Simulation summary

Task: estimate the r2SCAN result for the (001) face of monoclinic Ni$_{2}$Cu$_{5}$ in #12 (14.9 Å film).
Answer: mean distance to the nearest neighbour 2.467 Å, distance between the film's outermost nuclei 13.74 Å and shortest distance between two atoms 2.440 Å